First-principles data

compound; system; theory; remark; result
Al/Si junction, Al(001) on Si(001), with substitutional Ga on the Si site at the interface; impurity sheet density 0.42×10¹⁴ cm⁻²; r2SCAN meta-GGA; "another sort of site lies lower; the contact is strongly strained; an idealized interface; this method failed its lab check"; segregation energy relative to bulk silicon -0.73 eV
Al in place of Si at the interface of PtSi(001) on Si(001); 0.84×10¹⁴ per cm²; r2SCAN meta-GGA; "an idealized interface; this method failed its lab check"; "segregation energy relative to bulk silicon -2.02 eV; impurity segregation energy (interface minus bulk PtSi) 0.13 eV; partition energy in PtSi relative to Si -2.14 eV"
nickel replacing titanium at the interface of TiC(111) with 4H-SiC(0001); impurity sheet density 3.05×10¹⁴ cm⁻²; r2SCAN meta-GGA; "a lone dopant may differ; an idealized interface; this method failed its lab check on Si and Ge"; "impurity segregation energy (interface minus bulk TiC) -2.11 eV; change in electron barrier height upon doping -0.18 eV"
S in place of N at the interface of TiN(111) on GaN(10-10); 3.03×10¹⁴ per cm²; HSE06 hybrid DFT; "the contact is strongly strained; the reference site may not be converged; a lone dopant may differ; an idealized interface; the same calculation in r2SCAN failed its lab check on Si and Ge"; "impurity segregation energy (interface minus bulk GaN) -2.50 eV; impurity segregation energy (interface minus bulk TiN) -1.75 eV; solute energy within TiN referenced to that within GaN -0.75 eV"
B in place of Si at the interface of NiSi2(111) on Si(111), type A; 0.49×10¹⁴ per cm²; r2SCAN meta-GGA; "an idealized interface; this method failed its lab check"; "segregation energy relative to bulk silicon -0.23 eV; impurity segregation energy (interface minus bulk NiSi2) -0.91 eV"
NiGe(101)/Ge(111) junction with Pt replacing Ni at the interface; impurity sheet density 1.79×10¹⁴ cm⁻²; HSE06 hybrid DFT; "an idealized interface; the same calculation in r2SCAN failed its lab check"; impurity segregation energy (interface minus bulk NiGe) -0.28 eV
substitutional Pb on Ge or Si sites at the Ge/Si(110) interface; impurity sheet density 1.59×10¹⁴ cm⁻²; HSE06 hybrid DFT; -; "segregation energy relative to bulk silicon 0.00 eV; segregation energy relative to bulk germanium -0.02 eV; transfer energy from bulk Si to bulk Ge 0.02 eV; change in the band-edge discontinuities (Ge side minus Si side) -0.01 eV"
Te substituting for Si at the NiSi(001)/Si(001) interface; impurity sheet density 1.12×10¹⁴ cm⁻²; HSE06 hybrid DFT; "a nearly equal site gives another shift; the contact is strongly strained; the reference site may not be converged; an idealized interface; the same calculation in r2SCAN failed its lab check"; "segregation energy relative to bulk silicon -2.49 eV; impurity segregation energy (interface minus bulk NiSi) -2.21 eV; partition energy in NiSi relative to Si -0.28 eV"
interfacial bismuth impurity on silicon lattice sites, NiSi(010) on Si(001); impurity sheet density 1.69×10¹⁴ cm⁻²; r2SCAN meta-GGA; "an idealized interface; this method failed its lab check"; "segregation energy relative to bulk silicon -0.88 eV; impurity segregation energy (interface minus bulk NiSi) -1.69 eV; partition energy in NiSi relative to Si 0.82 eV; change in electron barrier height upon doping -0.18 eV"
Sn in place of Ga at the interface of Au(001) on β-Ga2O3(100); 2.83×10¹⁴ per cm²; r2SCAN meta-GGA; "a lone dopant may differ; an idealized interface; this method failed its lab check on Si and Ge"; "E_seg from bulk β-Ga2O3 -1.57 eV; change in electron barrier height upon doping 0.40 eV"
C in place of As at the interface of AlAs on GaAs(001); 1.56×10¹⁴ per cm²; HSE06 hybrid DFT; -; "impurity segregation energy (interface minus bulk GaAs) -0.46 eV; impurity segregation energy (interface minus bulk AlAs) -0.14 eV; solute energy within AlAs referenced to that within GaAs -0.32 eV"
interfacial aluminum impurity on silicon lattice sites, Y3Si5(0001) on Si(111); impurity sheet density 0.65×10¹⁴ cm⁻²; r2SCAN meta-GGA; "the reference site may not be converged; an idealized interface; this method failed its lab check"; "segregation energy relative to bulk silicon -0.82 eV; impurity segregation energy (interface minus bulk Y3Si5) 0.01 eV"